First-principles data

PBEsol run on rhombohedral Ga2O3 (gallium(III) oxide) [R3m, #160] finished: total-energy difference E − E_C2/m = 71.55 meV/atom